At the rVV10 level, SnTaNbSe6 (space group P3m1) shows a frequency of the lowest Γ-point optical mode (negative values denote imaginary frequencies) of 19.86 cm⁻¹.
At the PBEsol level, Ga2InP3 (space group Cmc21) (ε_biax = +2.4% in the (100) plane) shows a frequency of the lowest Γ-point optical mode (negative values denote imaginary frequencies) of 53.34 cm⁻¹.
At the r2SCAN level, ZnHgSeTe (space group P3m1) (+3% biaxial strain in the (001) plane) shows a frequency of the lowest Γ-point optical mode (negative values denote imaginary frequencies) of 21.00 cm⁻¹.
According to PBEsol, Sn5Si2C (space group P3m1) has a frequency of the lowest Γ-point optical mode (negative values denote imaginary frequencies) of 30.43 cm⁻¹.
According to PET-OMAD-S (machine-learned potential), VCu3Se3Te (space group R3m) has a frequency of the lowest Γ-point optical mode (negative values denote imaginary frequencies) of 68.53 cm⁻¹.
According to r2SCAN, SrBa3 (space group Cmmm) has a frequency of the lowest Γ-point optical mode (negative values denote imaginary frequencies) of 19.68 cm⁻¹, an e-ph coupling constant of 0.228 and an electron MFP at 300 K of 11.86 nm.
According to r2SCAN, D019 GaFe3 has a frequency of the lowest Γ-point optical mode (negative values denote imaginary frequencies) of 91.46 cm⁻¹.
According to r2SCAN, LuTiN2 (space group R-3m) (on the lattice of YTiN2) has a frequency of the lowest Γ-point optical mode (negative values denote imaginary frequencies) of 142.7 cm⁻¹, an ab-plane electron-phonon resistivity at 300 K of 29.82 μΩ cm, a phonon contribution to the c-axis resistivity at 300 K of 24.94 μΩ cm, an e-ph coupling constant of 0.605 and an electron MFP at 300 K of 4.042 nm.
At the HSE06 level, Zr2FeLiO6 (space group R3) shows a frequency of the lowest Γ-point optical mode (negative values denote imaginary frequencies) of 160.2 cm⁻¹.
According to PET-OMAD-S (machine-learned potential), CaZn2Cu4 (space group I4/mmm) has a frequency of the lowest Γ-point optical mode (negative values denote imaginary frequencies) of 102.6 cm⁻¹.
At the PBEsol level, Ga2Bi2SrO7 (space group R32) shows a frequency of the lowest Γ-point optical mode (negative values denote imaginary frequencies) of -81.16 cm⁻¹, a one-third of the trace of the high-frequency dielectric tensor of 3.905, a polarization-averaged long-wavelength refractive index of 1.976 and a signed birefringence (n_ε − n_ω) of -0.179.
According to PBEsol, Zr2SiSb3 (space group P-4m2) has a frequency of the lowest Γ-point optical mode (negative values denote imaginary frequencies) of 79.65 cm⁻¹, an ab-plane electron-phonon resistivity at 300 K of 18.72 μΩ cm, a phonon contribution to the c-axis resistivity at 300 K of 95.10 μΩ cm, an e-ph coupling constant of 0.261 and an electron MFP at 300 K of 11.09 nm.
According to HSE06, CsK3Cl4 (space group Cmmm) (+4.5% biaxial strain in the (010) plane, other dimensions held) has a frequency of the lowest Γ-point optical mode (negative values denote imaginary frequencies) of 43.77 cm⁻¹.
At the HSE06 level, WVNbTi (space group F-43m) (P = 1.5 GPa) shows a frequency of the lowest Γ-point optical mode (negative values denote imaginary frequencies) of 147.5 cm⁻¹.
According to PBEsol, Sn3Se2Te (space group P21/m) has a frequency of the lowest Γ-point optical mode (negative values denote imaginary frequencies) of 28.95 cm⁻¹.
According to r2SCAN, AuKICl (space group R3m) has a frequency of the lowest Γ-point optical mode (negative values denote imaginary frequencies) of 48.51 cm⁻¹, a one-third of the trace of the high-frequency dielectric tensor of 2.565, a polarization-averaged long-wavelength refractive index of 1.601 and a signed birefringence (n_ε − n_ω) of 0.288.
At the HSE06+D3 level, methane (CH4) (space group I-43m) (P = 1 GPa) (remark: doubtful: the pseudopotential, basis or grid may have caused an error) shows a frequency of the lowest Γ-point optical mode (negative values denote imaginary frequencies) of 200.1 cm⁻¹.
At the HSE06+D3(BJ) level, CuBrCl (space group P21/m) (remark: doubtful) shows a frequency of the lowest Γ-point optical mode (negative values denote imaginary frequencies) of 47.74 cm⁻¹.
At the PET-MAD-S 1.6 (machine-learned potential) level, NbRb2SeCl5 (space group I4mm) shows a frequency of the lowest Γ-point optical mode (negative values denote imaginary frequencies) of 26.49 cm⁻¹.
According to LDA, sulphuric acid (H2SO4) (space group C2/c) (P = 3 GPa) has a frequency of the lowest Γ-point optical mode (negative values denote imaginary frequencies) of 43.81 cm⁻¹.
At the r2SCAN level, TiSn2O6 (space group P-31m) (on the lattice of ZrSn2O6) (remark: doubtful: two programs disagree under PBEsol) shows a frequency of the lowest Γ-point optical mode (negative values denote imaginary frequencies) of -69.02 cm⁻¹.
At the HSE06 level, Ta3ZnB8 (space group P6/mmm) shows a frequency of the lowest Γ-point optical mode (negative values denote imaginary frequencies) of -71.21 cm⁻¹.
According to r2SCAN, GaAuS2 (space group R-3m) has a frequency of the lowest Γ-point optical mode (negative values denote imaginary frequencies) of 69.77 cm⁻¹ and a κ_lat ⊥ c at 300 K of 5.623 W m-1 K-1.
At the PET-OMat-S (machine-learned potential) level, TlSeS (space group P21/c) shows a frequency of the lowest Γ-point optical mode (negative values denote imaginary frequencies) of 20.32 cm⁻¹.
At the r2SCAN level, InGa2Al3Sb6 (space group P3m1) (+1% biaxial strain in the (11-20) plane) shows a frequency of the lowest Γ-point optical mode (negative values denote imaginary frequencies) of 29.36 cm⁻¹.
According to PET-OMat-S (machine-learned potential), Al4InP4Sb (space group R3m) (under uniaxial strain of +3% in the [11-20] direction, other dimensions fixed) has a frequency of the lowest Γ-point optical mode (negative values denote imaginary frequencies) of 40.45 cm⁻¹.
At the PBEsol level, yttrium hypocarbide electride shows a frequency of the lowest Γ-point optical mode (negative values denote imaginary frequencies) of 134.9 cm⁻¹.
At the PBEsol level, Ti3AlN2 (space group P63/mmc) shows a frequency of the lowest Γ-point optical mode (negative values denote imaginary frequencies) of 83.95 cm⁻¹, an ab-plane electron-phonon resistivity at 300 K of 51.14 μΩ cm, a phonon contribution to the c-axis resistivity at 300 K of 60.34 μΩ cm, an e-ph coupling constant of 0.428 and an electron MFP at 300 K of 4.062 nm.
According to PBEsol, SnIrCa (space group P4/nmm) (ε_biax = +1.5% in the (001) plane) has a frequency of the lowest Γ-point optical mode (negative values denote imaginary frequencies) of 81.41 cm⁻¹.
At the PBEsol level, AuAsTe4 (space group C2/m) (-1.5% uniaxial deformation along [100]) shows a frequency of the lowest Γ-point optical mode (negative values denote imaginary frequencies) of 47.23 cm⁻¹.
According to MACE-MPA-0 (machine-learned potential), Sn8CoFe3 (space group P422) has a frequency of the lowest Γ-point optical mode (negative values denote imaginary frequencies) of 74.12 cm⁻¹.
At the LDA level, hexagonal diamond Si (space group P63/mmc) shows a frequency of the lowest Γ-point optical mode (negative values denote imaginary frequencies) of 95.08 cm⁻¹.